First-principles data

When tetragonal KCu<sub>2</sub>SbSe<sub>4</sub> in I-42m is calculated with PET-OMat-S (machine-learned potential), the lowest Γ-point phonon frequency excluding acoustic modes (imaginary reported as negative) is 22.75 cm^-1.

We ran HISS on rhombohedral VFe<sub>4</sub>AlSi<sub>2</sub> in R-3m (-2.25% (10-10) biaxial strain, out-of-plane dimension fixed) and found that its lowest Γ-point phonon frequency excluding acoustic modes (imaginary reported as negative) is 251.6 cm^-1.

When tetragonal TaHfW<sub>3</sub> in I4mm is calculated with SevenNet-l3i5 (machine-learned potential), the lowest Γ-point phonon frequency excluding acoustic modes (imaginary reported as negative) is 83.52 cm^-1.

When tetragonal Mg<sub>2</sub>SeTe in I-42d ((100) in-plane biaxial strain of +1.5%) is calculated with GGA-PBEsol, the lowest Γ-point phonon frequency excluding acoustic modes (imaginary reported as negative) is 58.67 cm^-1, the orientation-averaged phonon thermal conductivity at 300 K is 7.464 W m-1 K-1, the lattice thermal conductivity perpendicular to the c axis at 300 K is 7.499 W m-1 K-1, the phonon thermal conductivity along the c-axis at 300 K is 7.392 W m-1 K-1 and the average lattice thermal conductivity of the isotopically pure crystal at 300 K is 7.710 W m-1 K-1.

We ran GGA-PBEsol on Nb2VRh in P4/mmm and found that its lowest Γ-point phonon frequency excluding acoustic modes (imaginary reported as negative) is 124.9 cm^-1.

We ran PET-OMAD-S (machine-learned potential) on tetragonal BeZnPb<sub>2</sub>As<sub>4</sub> in I-42m (remark: metallic, and in good metals electrons carry most of the heat; the lattice part leaves out scattering by electrons, so may be too high) and found that its lowest Γ-point phonon frequency excluding acoustic modes (imaginary reported as negative) is 47.46 cm^-1, its orientation-averaged phonon thermal conductivity at 300 K is 7.092 W m-1 K-1, its lattice thermal conductivity perpendicular to the c axis at 300 K is 8.038 W m-1 K-1, its phonon thermal conductivity along the c-axis at 300 K is 5.201 W m-1 K-1 and its average lattice thermal conductivity of the isotopically pure crystal at 300 K is 7.141 W m-1 K-1.

We ran r2SCAN+D3(BJ) on ZrSe2S6 in C2/m and found that its lowest Γ-point phonon frequency excluding acoustic modes (imaginary reported as negative) is -108.6 cm^-1.

We ran N12 on hexagonal HfAu<sub>2</sub> in P6/mmm and found that its lowest Γ-point phonon frequency excluding acoustic modes (imaginary reported as negative) is 72.31 cm^-1.